DFT results

At the TASK level, nitrogen substituting for oxygen near the interface of amorphous HfO2 on amorphous In3GaZn2O8 (0.5 Å from interface 1 in a-In3GaZn2O8, coordinated by 1 Ga, 1 Hf and 1 Zn) (remark: one site in one model; the glass itself may hold the carrier; includes a wider rearrangement of the stack; not converged with the cell's size; the same calculation in HSE06 missed its lab check) shows a +5/0 CTL referenced to the VBM of amorphous In3GaZn2O8 of 0.70 eV.